DFT results

Calculations on C12H13Br2OP (Cc) with HSE06 yield a calculated lowest direct bandgap of 4.53 eV and a calculated E_g^SOC of 4.50 eV.